First-principles data

A defect pair of substitutional N and substitutional Sn in germanium (μ$_{tot}$(q = 0) = 1 μB, μ$_{tot}$(q = -1) = 0 μB) was studied in HSE06 + one-dimensional multiphonon theory (remark: one vibration describes it poorly; from an extrapolated curve; such values missed their lab check badly, and real capture can be far faster), where its direct multiphonon hole capture cross-section at 300 K, charge state -1 equals 5.9e-14 cm², its direct multiphonon hole capture cross-section at 150 K, charge state -1 equals 1.4e-13 cm², its direct multiphonon hole capture cross-section at 450 K, charge state -1 equals 3.4e-14 cm², its hole capture coefficient C$_{p}$ at 300 K by direct multiphonon capture, initial charge state -1 equals 1.1e-06 cm³/s and its thermal activation energy of σ$_{p}$ near 300 K, hole capture by the defect in charge state -1 equals -0.03 eV.

Re incorporated on the Ti sublattice in rutile (titania) (μ$_{tot}$(q = 0) = 3 μB, μ$_{tot}$(q = -1) = 4 μB) was studied in HSE06 + one-dimensional multiphonon theory (remark: the spin is unsure; depends on the cell's size; from an extrapolated curve; such values missed their lab check badly, and real capture can be far faster), where its σ$_{n}$(T = 300 K) for direct multiphonon capture of an electron at a defect of charge 0 equals 2.5e-16 cm², its σ$_{n}$(T = 150 K) for direct multiphonon capture of an electron at a defect of charge 0 equals 2.2e-16 cm², its σ$_{n}$(T = 450 K) for direct multiphonon capture of an electron at a defect of charge 0 equals 2.9e-16 cm², its electron capture coefficient C$_{n}$ at 300 K by direct multiphonon capture, initial charge state 0 equals 3.1e-09 cm³/s and its E$_{σ}$ for electron capture near 300 K, initial charge state q = 0 equals 0.01 eV.

Ca on Ga's site next to P on N's site in wurtzite GaN in P63mc (net spin 1 μB at charge 0 and 0 μB at charge -1) was studied in r2SCAN + one-dimensional multiphonon theory with HSE06 coupling (remark: the pair isn't bound at some charges; from an extrapolated curve; other routes probably dominate; such values missed their lab check badly, and real capture can be far faster), where its direct multiphonon hole capture cross-section at 300 K, charge state -1 equals 2.7e-16 cm².

Within HSE06 + one-dimensional multiphonon theory, a defect pair of substitutional Te and C at an interstitial site in elemental silicon (μ$_{tot}$(q = +1) = 1 μB, μ$_{tot}$(q = 0) = 0 μB) (remark: from an extrapolated curve; other routes probably dominate; such values missed their lab check badly, and real capture can be far faster) is found to have a direct multiphonon hole capture cross-section at 300 K, charge state 0 of 9.3e-21 cm², a direct multiphonon hole capture cross-section at 150 K, charge state 0 of 2.5e-22 cm², a direct multiphonon hole capture cross-section at 450 K, charge state 0 of 1.4e-19 cm², a hole capture coefficient C$_{p}$ at 300 K by direct multiphonon capture, initial charge state 0 of 1.4e-13 cm³/s and a thermal activation energy of σ$_{p}$ near 300 K, hole capture by the defect in charge state 0 of 0.17 eV.

Within HISS + one-dimensional multiphonon theory with HSE06 coupling, P on C's site next to interstitial C in 4H-SiC in P63mc (on the hexagonal site of C, net spin 0 μB at charge +3 and 1 μB at charge +2, in a metastable form at charge +2) (remark: it has rearranged away from the named sites; the pair isn't bound at some charges; the repulsion is overstated; depends on where the coupling is taken; such values missed their lab check badly, and real capture can be far faster) is found to have a direct multiphonon hole capture cross-section at 300 K, charge state +2 of 9.8e-24 cm².

Within HISS + one-dimensional multiphonon theory with HSE06 coupling, a defect pair of Sn incorporated on the In sublattice and a missing In atom in cubic indium sesquioxide (In sites: CN = 6 to O, d$_{avg}$ = 2.18 Å, and CN = 6 to O, d$_{avg}$ = 2.19 Å, M = 2 μB (q = +2), 1 μB (q = +1)) (remark: other routes probably dominate; depends on where the coupling is taken; such values missed their lab check badly, and real capture can be far faster) is found to have a σ$_{n}$(T = 300 K) for direct multiphonon capture of an electron at a defect of charge +2 of 4.3e-17 cm².

Within HSE06 + one-dimensional multiphonon theory, Pd incorporated on the Mg sublattice in magnesia (μ$_{tot}$(q = -1) = 1 μB, μ$_{tot}$(q = -2) = 0 μB) (remark: depends on where the coupling is taken; such values missed their lab check badly, and real capture can be far faster) is found to have a σ$_{n}$(T = 300 K) for direct multiphonon capture of an electron at a defect of charge -1 of 8.5e-19 cm², a σ$_{n}$(T = 150 K) for direct multiphonon capture of an electron at a defect of charge -1 of 1e-19 cm², a σ$_{n}$(T = 450 K) for direct multiphonon capture of an electron at a defect of charge -1 of 2.5e-18 cm², an electron capture coefficient C$_{n}$ at 300 K by direct multiphonon capture, initial charge state -1 of 1.7e-11 cm³/s and an E$_{σ}$ for electron capture near 300 K, initial charge state q = -1 of 0.07 eV.

Cl on O's site in alpha-Al2O3 in R-3c (net spin 1 μB at charge 0 and 0 μB at charge -1) was studied in HSE06 + one-dimensional multiphonon theory (remark: one charge is never the lowest (negative U); from an extrapolated curve; such values missed their lab check badly, and real capture can be far faster), where its σ$_{n}$(T = 300 K) for direct multiphonon capture of an electron at a defect of charge 0 equals 1.4e-14 cm², its σ$_{n}$(T = 150 K) for direct multiphonon capture of an electron at a defect of charge 0 equals 1.3e-14 cm², its σ$_{n}$(T = 450 K) for direct multiphonon capture of an electron at a defect of charge 0 equals 1.7e-14 cm², its electron capture coefficient C$_{n}$ at 300 K by direct multiphonon capture, initial charge state 0 equals 2.6e-07 cm³/s and its E$_{σ}$ for electron capture near 300 K, initial charge state q = 0 equals 0.01 eV.

Within DD-r2SCAN + one-dimensional multiphonon theory with HSE06 coupling, Sb on Zn's site in wurtzite ZnO in P63mc (net spin 0 μB at charge +3 and 1 μB at charge +2, in a metastable form at charge +2) (remark: one charge is never the lowest (negative U); from an extrapolated curve; near or past the s-wave limit, so it only shows fast capture; such values missed their lab check badly, and real capture can be far faster) is found to have a σ$_{n}$(T = 300 K) for direct multiphonon capture of an electron at a defect of charge +3 of 1.2e-11 cm².

Within DD-r2SCAN + one-dimensional multiphonon theory with HSE06 coupling, Hg incorporated on the Ti sublattice in tetragonal strontium titanium oxide in I4/mcm, #140 (μ$_{tot}$(q = -1) = 1 μB, μ$_{tot}$(q = -2) = 0 μB) (remark: one charge is never the lowest (negative U); the carrier changes its orbital on the way; depends on the cell's size; may include a distortion of the host itself; from an extrapolated curve; other routes probably dominate; such values missed their lab check badly, and real capture can be far faster) is found to have a direct multiphonon hole capture cross-section at 300 K, charge state -2 of 4.5e-15 cm².

La on Hf's site in HfO2 in Pca21 (net spin 1 μB at charge 0 and 0 μB at charge -1) was studied in HISS + one-dimensional multiphonon theory with HSE06 coupling (remark: the same atoms are lower as another defect; near or past the s-wave limit, so it only shows fast capture; such values missed their lab check badly, and real capture can be far faster), where its direct multiphonon hole capture cross-section at 300 K, charge state -1 equals 3.1e-13 cm².

Within HSE06 + one-dimensional multiphonon theory, S incorporated on the O sublattice in ordered Hf$_{0.5}$Zr$_{0.5}$O$_{2}$ in Pc, #7 (O site, 2 Hf + 1 Zr neighbours at a mean 2.11 Å, net moment 1 μB at charge +1 and 0 μB at charge 0) (remark: one charge is never the lowest (negative U); the host also self-traps holes; such values missed their lab check badly, and real capture can be far faster) is found to have a direct multiphonon hole capture cross-section at 300 K, charge state 0 of 2.5e-16 cm², a direct multiphonon hole capture cross-section at 150 K, charge state 0 of 1.9e-16 cm², a direct multiphonon hole capture cross-section at 450 K, charge state 0 of 3.6e-16 cm², a hole capture coefficient C$_{p}$ at 300 K by direct multiphonon capture, initial charge state 0 of 1.8e-09 cm³/s and a thermal activation energy of σ$_{p}$ near 300 K, hole capture by the defect in charge state 0 of 0.02 eV.

Within DD-r2SCAN + one-dimensional multiphonon theory with HSE06 coupling, the B self-interstitial in boron nitride in F$\bar{4}$3m, #216 (μ$_{tot}$(q = +3) = 0 μB, μ$_{tot}$(q = +2) = 1 μB) (remark: one charge is never the lowest (negative U); one vibration describes it poorly; from an extrapolated curve; near or past the s-wave limit, so it only shows fast capture; such values missed their lab check badly, and real capture can be far faster) is found to have a σ$_{n}$(T = 300 K) for direct multiphonon capture of an electron at a defect of charge +3 of 2.8e-13 cm².

A defect pair of antisite Ga on the As sublattice and H at an interstitial site in gallium(III) arsenide (μ$_{tot}$(q = 0) = 1 μB, μ$_{tot}$(q = -1) = 0 μB) was studied in DD-r2SCAN + one-dimensional multiphonon theory with HSE06 coupling (remark: from an extrapolated curve; other routes probably dominate; such values missed their lab check badly, and real capture can be far faster), where its direct multiphonon hole capture cross-section at 300 K, charge state -1 equals 1.3e-15 cm².

Within r2SCAN + one-dimensional multiphonon theory with HSE06 coupling, a defect pair of N incorporated on the O sublattice and antisite Zn on the Ga sublattice in indium gallium zinc oxide in P2/m, #10 (cation-ordered structure, O site coordinated by 2 Ga + 2 Zn, average distance 1.99 Å, total magnetic moment 2 μB for q = 0 and 1 μB for q = -1, metastable configuration for q = -1) (remark: one charge is never the lowest (negative U); the pair isn't bound at some charges; from an extrapolated curve; other routes probably dominate; near or past the s-wave limit, so it only shows fast capture; such values missed their lab check badly, and real capture can be far faster) is found to have a direct multiphonon hole capture cross-section at 300 K, charge state -1 of 1e-13 cm².

Re incorporated on the In sublattice in indium(III) phosphide (μ$_{tot}$(q = +1) = 1 μB, μ$_{tot}$(q = 0) = 0 μB) was studied in r2SCAN + one-dimensional multiphonon theory with HSE06 coupling (remark: from an extrapolated curve; other routes probably dominate; such values missed their lab check badly, and real capture can be far faster), where its direct multiphonon hole capture cross-section at 300 K, charge state 0 equals 6.2e-21 cm².